Calculated properties

Formula	Symmetry	System	Theory	Remark	Result
tetragonal BTO	-	Rh at the Ti position	r2SCAN with HSE06 band edges	the perfect host is probably unstable at 0 K; a charge may not be stable	zero-phonon transition energy for electron capture by the q = 0 defect 1.97 eV; lattice reorganization energy λ (e⁻ capture, initial q = 0) 0.73 eV; average phonon energy for electron capture in charge state 0 74 meV; S (Huang–Rhys, lower bound) for e⁻ capture at q = 0 9.8; classical electron capture barrier ΔE$_b$ (initial charge 0) 0.52 eV; emission bandwidth at 300 K for electron capture by a center of charge 0 0.58 eV
alpha-silicon nitride	P31c	vanadium at the Si position, on the 6c site with 4 N neighbours at a mean 1.74 Å	HSE	this method missed its lab check on levels	zero-phonon transition energy for electron capture by the q = 0 defect 3.40 eV; lattice reorganization energy λ (e⁻ capture, initial q = 0) 0.76 eV; average phonon energy for electron capture in charge state 0 111 meV; S (Huang–Rhys, lower bound) for e⁻ capture at q = 0 6.8; classical electron capture barrier ΔE$_b$ (initial charge 0) 2.30 eV; luminescence band maximum for radiative capture of an electron by the defect with charge 0 2.64 eV
alpha-aluminium fluoride	R$\bar{3}$c	B at the Al position	DD-RSH-CAM	-	zero-phonon transition energy for electron capture by the q = +1 defect 10.33 eV; lattice reorganization energy λ (e⁻ capture, initial q = +1) 2.65 eV; average phonon energy for electron capture in charge state +1 66 meV; S (Huang–Rhys, lower bound) for e⁻ capture at q = +1 39.9; classical electron capture barrier ΔE$_b$ (initial charge +1) 5.57 eV; luminescence band maximum for radiative capture of an electron by the defect with charge +1 7.68 eV
2H-molybdenum disulphide	P6$_3$/mmc	Si at the Mo position	r2SCAN+rVV10 with HSE06 band edges	-	0–0 transition energy for hole capture starting from charge state -2 0.82 eV; Franck-Condon shift d$_{FC}$ for capture of a hole by a center of charge -2 0.03 eV; emission linewidth at 300 K for hole capture by the -2 charge state 0.09 eV
baddeleyite (zirconium dioxide)	-	K at the Zr position	r2SCAN with HSE06 band edges + a polaron self-interaction correction	a charge may not be stable	zero-phonon transition energy for electron capture by the q = -2 defect 3.49 eV; lattice reorganization energy λ (e⁻ capture, initial q = -2) 1.30 eV; average phonon energy for electron capture in charge state -2 64 meV; S (Huang–Rhys, lower bound) for e⁻ capture at q = -2 20.3; classical electron capture barrier ΔE$_b$ (initial charge -2) 0.93 eV; emission bandwidth at 300 K for electron capture by a center of charge -2 0.74 eV
CuAu-ordered Ga$_{0.5}$Al$_{0.5}$As	-	Hf at the Ga position, an ordered alloy	HSE	this method missed its lab check on levels	0–0 transition energy for hole capture starting from charge state 0 1.46 eV; Franck-Condon shift d$_{FC}$ for capture of a hole by a center of charge 0 0.10 eV; PL band maximum ħω_max for radiative capture of a VBM hole in charge state 0 1.36 eV; emission linewidth at 300 K for hole capture by the 0 charge state 0.17 eV
ordered Sc$_{0.125}$Al$_{0.875}$N	Cm	W at the Sc position, an ordered alloy	HSE	-	zero-phonon transition energy for electron capture by the q = +2 defect 2.81 eV; lattice reorganization energy λ (e⁻ capture, initial q = +2) 0.76 eV; average phonon energy for electron capture in charge state +2 94 meV; S (Huang–Rhys, lower bound) for e⁻ capture at q = +2 8.1; classical electron capture barrier ΔE$_b$ (initial charge +2) 1.37 eV; luminescence band maximum for radiative capture of an electron by the defect with charge +2 2.05 eV
beta-Ga2O3	C2/m	interstitial Ni	DD-RSH-CAM	a lower state may be missing; a charge may not be stable; this method missed its lab check on levels	zero-phonon transition energy for electron capture by the q = +3 defect 4.71 eV; lattice reorganization energy λ (e⁻ capture, initial q = +3) 0.93 eV; average phonon energy for electron capture in charge state +3 80 meV; classical electron capture barrier ΔE$_b$ (initial charge +3) 3.84 eV; luminescence band maximum for radiative capture of an electron by the defect with charge +3 3.78 eV; emission bandwidth at 300 K for electron capture by a center of charge +3 0.67 eV
disilicon dinitride oxide	Cmc2$_1$	Zn at the Si position	HSE	-	zero-phonon transition energy for electron capture by the q = -1 defect 4.70 eV; lattice reorganization energy λ (e⁻ capture, initial q = -1) 1.01 eV; average phonon energy for electron capture in charge state -1 98 meV; S (Huang–Rhys, lower bound) for e⁻ capture at q = -1 10.4; classical electron capture barrier ΔE$_b$ (initial charge -1) 3.36 eV; luminescence band maximum for radiative capture of an electron by the defect with charge -1 3.69 eV
ordered In$_{0.125}$Al$_{0.875}$N	Cm	Pb at the In position, an ordered alloy	DD-RSH-CAM	a charge may not be stable; this method missed its lab check on levels	0–0 transition energy for hole capture starting from charge state 0 4.10 eV; Franck-Condon shift d$_{FC}$ for capture of a hole by a center of charge 0 0.87 eV; mean phonon energy E$_{ph}$ for capture of a hole by the 0 charge state 75 meV; S (Huang–Rhys, lower bound) for h⁺ capture at q = 0 11.6; classical hole capture barrier from the configuration coordinate diagram (initial charge 0) 3.00 eV; PL band maximum ħω_max for radiative capture of a VBM hole in charge state 0 3.23 eV
2H-molybdenum diselenide	-	Zn in an interstitial position	r2SCAN+rVV10 with HSE06 band edges	a lower state may be missing	0–0 transition energy for hole capture starting from charge state 0 0.76 eV; Franck-Condon shift d$_{FC}$ for capture of a hole by a center of charge 0 0.03 eV; emission linewidth at 300 K for hole capture by the 0 charge state 0.09 eV
ordered Hf$_{0.5}$Zr$_{0.5}$O$_2$	P$\bar{1}$	Zn at the Zr position, an ordered alloy	r2SCAN with HSE06 band edges + a polaron self-interaction correction	a charge may not be stable	zero-phonon transition energy for electron capture by the q = -1 defect 4.10 eV; lattice reorganization energy λ (e⁻ capture, initial q = -1) 1.22 eV; average phonon energy for electron capture in charge state -1 48 meV; S (Huang–Rhys, lower bound) for e⁻ capture at q = -1 25.5; classical electron capture barrier ΔE$_b$ (initial charge -1) 1.69 eV; emission bandwidth at 300 K for electron capture by a center of charge -1 0.67 eV
ZnInGaO4	R3m	Ca on Ga's site	DD-RSH-CAM	a lower state may be missing; this method missed its lab check on levels	zero-phonon transition energy for electron capture by the q = 0 defect 2.57 eV; lattice reorganization energy λ (e⁻ capture, initial q = 0) 1.29 eV; average phonon energy for electron capture in charge state 0 45 meV; S (Huang–Rhys, lower bound) for e⁻ capture at q = 0 28.4; classical electron capture barrier ΔE$_b$ (initial charge 0) 0.32 eV; luminescence band maximum for radiative capture of an electron by the defect with charge 0 1.28 eV
2H-tungsten diselenide	P6$_3$/mmc	Zn in an interstitial position	HSE	a lower state may be missing; this method missed its lab check on levels	0–0 transition energy for hole capture starting from charge state 0 0.86 eV; Franck-Condon shift d$_{FC}$ for capture of a hole by a center of charge 0 0.02 eV; PL band maximum ħω_max for radiative capture of a VBM hole in charge state 0 0.84 eV; emission linewidth at 300 K for hole capture by the 0 charge state 0.08 eV
tungstenite (tungsten disulphide)	P6$_3$/mmc	Li at the W position	HSE	a less sure level	0–0 transition energy for hole capture starting from charge state -2 1.00 eV; Franck-Condon shift d$_{FC}$ for capture of a hole by a center of charge -2 0.04 eV; PL band maximum ħω_max for radiative capture of a VBM hole in charge state -2 0.96 eV; emission linewidth at 300 K for hole capture by the -2 charge state 0.10 eV
GeSi3	P-4m2	Ta on Si's site, an ordered alloy, on the 2g site with 2 Si + 2 Ge neighbours at a mean 2.38 Å	r2SCAN with HSE06 band edges	this method missed its lab check on levels	zero-phonon transition energy for electron capture by the q = +1 defect 0.57 eV; lattice reorganization energy λ (e⁻ capture, initial q = +1) 0.50 eV; average phonon energy for electron capture in charge state +1 13 meV; S (Huang–Rhys, lower bound) for e⁻ capture at q = +1 39.5; classical electron capture barrier ΔE$_b$ (initial charge +1) 0.00 eV
3C-silicon carbide	F$\bar{4}$3m	Li at the C position	HSE	a charge may not be stable	0–0 transition energy for hole capture starting from charge state +2 1.35 eV; Franck-Condon shift d$_{FC}$ for capture of a hole by a center of charge +2 0.38 eV; mean phonon energy E$_{ph}$ for capture of a hole by the +2 charge state 72 meV; S (Huang–Rhys, lower bound) for h⁺ capture at q = +2 5.3; classical hole capture barrier from the configuration coordinate diagram (initial charge +2) 0.61 eV; PL band maximum ħω_max for radiative capture of a VBM hole in charge state +2 0.97 eV
wurtzite aluminum nitride	-	P in an interstitial position	DD-RSH-CAM	a lower state may be missing; this method missed its lab check on levels	zero-phonon transition energy for electron capture by the q = +1 defect 3.30 eV; lattice reorganization energy λ (e⁻ capture, initial q = +1) 3.23 eV; average phonon energy for electron capture in charge state +1 39 meV; S (Huang–Rhys, lower bound) for e⁻ capture at q = +1 83.5; classical electron capture barrier ΔE$_b$ (initial charge +1) 0.00 eV
zinc-blende GaAs	F-43m	Ba on Ga's site	DD-RSH-CAM	this method missed its lab check on levels	zero-phonon transition energy for electron capture by the q = 0 defect 0.89 eV; lattice reorganization energy λ (e⁻ capture, initial q = 0) 0.36 eV; average phonon energy for electron capture in charge state 0 19 meV; classical electron capture barrier ΔE$_b$ (initial charge 0) 0.19 eV; luminescence band maximum for radiative capture of an electron by the defect with charge 0 0.52 eV; emission bandwidth at 300 K for electron capture by a center of charge 0 0.33 eV
arsenic selenide	C2/m	Cu in an interstitial position	r2SCAN+rVV10 with HSE06 band edges	a lower state may be missing; this method missed its lab check on levels	0–0 transition energy for hole capture starting from charge state -1 0.56 eV; Franck-Condon shift d$_{FC}$ for capture of a hole by a center of charge -1 0.26 eV; mean phonon energy E$_{ph}$ for capture of a hole by the -1 charge state 14 meV; S (Huang–Rhys, lower bound) for h⁺ capture at q = -1 19.2; classical hole capture barrier from the configuration coordinate diagram (initial charge -1) 0.08 eV; emission linewidth at 300 K for hole capture by the -1 charge state 0.28 eV
In3AlAs4	P-43m	interstitial Ti, an ordered alloy	DD-RSH-CAM	a lower state may be missing; this method missed its lab check on levels	zero-phonon transition energy for electron capture by the q = +3 defect 0.80 eV; lattice reorganization energy λ (e⁻ capture, initial q = +3) 0.15 eV; average phonon energy for electron capture in charge state +3 28 meV; S (Huang–Rhys, lower bound) for e⁻ capture at q = +3 5.5; classical electron capture barrier ΔE$_b$ (initial charge +3) 0.70 eV; luminescence band maximum for radiative capture of an electron by the defect with charge +3 0.65 eV
B-tantala	C2/c	In at the Ta position	r2SCAN with HSE06 band edges + a polaron self-interaction correction	-	zero-phonon transition energy for electron capture by the q = -1 defect 3.48 eV; lattice reorganization energy λ (e⁻ capture, initial q = -1) 1.44 eV; average phonon energy for electron capture in charge state -1 53 meV; S (Huang–Rhys, lower bound) for e⁻ capture at q = -1 27.3; classical electron capture barrier ΔE$_b$ (initial charge -1) 0.73 eV; emission bandwidth at 300 K for electron capture by a center of charge -1 0.74 eV
Y$_3$Al$_5$O$_{12}$ garnet	-	Ru at the Al position, on the 16a site with 6 O neighbours at a mean 1.92 Å	r2SCAN with HSE06 band edges	-	0–0 transition energy for hole capture starting from charge state 0 3.19 eV; Franck-Condon shift d$_{FC}$ for capture of a hole by a center of charge 0 0.97 eV; mean phonon energy E$_{ph}$ for capture of a hole by the 0 charge state 78 meV; S (Huang–Rhys, lower bound) for h⁺ capture at q = 0 12.5; classical hole capture barrier from the configuration coordinate diagram (initial charge 0) 1.27 eV; emission linewidth at 300 K for hole capture by the 0 charge state 0.68 eV
α-quartz silicon dioxide	P3$_2$21	P in an interstitial position	DD-RSH-CAM	a lower state may be missing; this method missed its lab check on levels	0–0 transition energy for hole capture starting from charge state 0 5.58 eV; Franck-Condon shift d$_{FC}$ for capture of a hole by a center of charge 0 2.02 eV; mean phonon energy E$_{ph}$ for capture of a hole by the 0 charge state 69 meV; classical hole capture barrier from the configuration coordinate diagram (initial charge 0) 1.56 eV; PL band maximum ħω_max for radiative capture of a VBM hole in charge state 0 3.56 eV; emission linewidth at 300 K for hole capture by the 0 charge state 0.94 eV